Simulation summary

Formula  Case  Theory  Remark  Result
α-cristobalite SiO₂(101) surface with 4.9 single silanol groups per nm²  C atom (bonded to 2 H, O and C; one of 5 alike) of intact adsorbed Ta(OEt)5, areal coverage of 0.61 per square nanometer  HSE06 ΔSCF on r2SCAN+rVV10 geometries  its lab check passed, but had no case like this  core-level C 1s binding energy (from the vacuum level of the adsorbate-free surface, calibrated to one measured line) 291.44 eV
clean Mo(110) surface  C atom (bonded to H, 2 C and Mo; one of 6 alike) of intact adsorbed Mo(C6H6)2, areal coverage of 0.89 per square nanometer  RPBE ΔSCF on r2SCAN+rVV10 geometries  its lab check passed, but had no case like this; partly dissociated, with a bond stretched by over 18%; at best metastable, as a reacted form is lower  core-level C 1s binding energy (from the Fermi level, calibrated to one measured line) 284.59 eV
Ru(0001), with a quarter layer of O in hcp hollows (2×2)  C atom (bonded to 3 F and C) of intact adsorbed CF3COOH, coverage 0.99 per nm²  r2SCAN ΔSCF on r2SCAN+rVV10 geometries  its lab check passed, but had no case like this  core-level C 1s binding energy (from the Fermi level, calibrated to one measured line) 292.18 eV
clean α-Al₂O₃(0001)  C atom (in C6H18N3Zr; bonded to 3 H and N; C-N 1.45 Å) of reacted ZrCp(NMe2)3 (split into C6H18N3Zr (on Al and O) and C5H5 (on Al)), areal coverage of 0.73 per square nanometer  HSE06 ΔSCF on r2SCAN+rVV10 geometries  its lab check passed, but had no case like this; other products may be lower  core-level C 1s binding energy (from the vacuum level of the adsorbate-free surface, calibrated to one measured line) 290.04 eV
F–Si(100)(2×1) with one Si–F bond per dimer atom  C atom (in C5H5N; bonded to H, N and C, and to Si of the surface) of reacted pyridine (inserted into a surface Si-Si bond), areal coverage of 0.85 per square nanometer  HSE06 ΔSCF on r2SCAN+rVV10 geometries  other products may be lower  core-level C 1s binding energy (from the vacuum level of the adsorbate-free surface, calibrated to one measured line) 291.36 eV
clean m-HfO₂(1̄11)  C atom (in C3H9Si; bonded to 3 H and Si; one of 3 alike) of the adsorbed product of the step SiMe3(NMe2) → SiMe3* + NMe2*, areal coverage of 0.76 per square nanometer  PBEsol ΔSCF on r2SCAN+rVV10 geometries  its lab check passed, but had no case like this; the product may have lower forms  core-level C 1s binding energy (from the vacuum level of the adsorbate-free surface, calibrated to one measured line) 289.50 eV
clean Ir(111) surface  C atom (in C9H17N2Zr; bonded to H, 2 C and Zr; one of 5 alike) of reacted ZrCp(NMe2)3 (split into C9H17N2Zr (on Ir) and C2H6N (on Ir)), areal coverage of 0.98 per square nanometer  r2SCAN ΔSCF on r2SCAN+rVV10 geometries  its lab check passed, but had no case like this; other products may be lower; a charge-transfer final state, so the main line may lie higher  core-level C 1s binding energy (from the Fermi level, calibrated to one measured line) 284.67 eV
gaseous triethoxyborane (B(OEt)3)  C atom (bonded to 3 H and C; one of 3 alike), free molecule  RPBE ΔSCF on r2SCAN+rVV10 geometries  -  core-level C 1s binding energy (from the vacuum level, calibrated to one measured line) 290.46 eV; core-level C 1s binding-energy shift (relative to C bonded to 4 H in gaseous CH4) -0.38 eV
bare amorphous InGaZnO4  C atom (bonded to 3 H and In; C-In 2.16 Å) of intact adsorbed (3-dimethylaminopropyl)dimethylindium, coverage 0.86 per nm²  PBEsol ΔSCF on r2SCAN+rVV10 geometries  its lab check passed, but had no case like this; one small patch, and a learned potential made the glass; partly dissociated, with a bond stretched by over 18%; at best metastable, as a reacted form is lower  core-level C 1s binding energy (from the vacuum level of the adsorbate-free surface, calibrated to one measured line) 290.13 eV
bare Rh(111)  C atom (in C2CoNO3; bonded to O and Co, and to Rh of the surface; one of 2 alike) of reacted Co(CO)3(NO) (split into C2CoNO3 (on Rh) and CO (on Rh)), coverage 1.01 per nm²  r2SCAN ΔSCF on r2SCAN+rVV10 geometries  its lab check passed, but had no case like this; other products may be lower  core-level C 1s binding energy (from the Fermi level, calibrated to one measured line) 285.57 eV